Simulation summary

According to WC, wurtzite indium monoantimonide has a lowest zone-center optical phonon frequency (negative if imaginary) of 28.31 cm⁻¹. According to DFT (LDA), a 2D sheet of MoSe₂ (molybdenum(IV) selenide) (using the MoS₂ cell parameters) has a lowest zone-center optical phonon frequency (negative if imaginary) of 171.9 cm⁻¹. According to DFT-PBE, half-Heusler BiNiSc (-0.8% equibiaxial strain in (001)) has a lowest zone-center optical phonon frequency (negative if imaginary) of 172.4 cm⁻¹. At the SevenNet-0 (machine-learned potential) level, CuNiIr₂ (P6̄m2) shows a lowest zone-center optical phonon frequency (negative if imaginary) of 48.81 cm⁻¹. At the DFT-PBEsol level, Ag₃InO₂ (Cmce) shows a lowest zone-center optical phonon frequency (negative if imaginary) of -37.17 cm⁻¹. At the r²SCAN+D4 level, alpha′-InAg₃ (Pm3̄m) shows a lowest zone-center optical phonon frequency (negative if imaginary) of 93.60 cm⁻¹. According to DFT-PBEsol, Na2PdC2 (P-3m1) has a lowest zone-center optical phonon frequency (negative if imaginary) of 87.27 cm⁻¹. According to AM05, Sc₂MgC₂ (P6̄m2) has a lowest zone-center optical phonon frequency (negative if imaginary) of 109.0 cm⁻¹.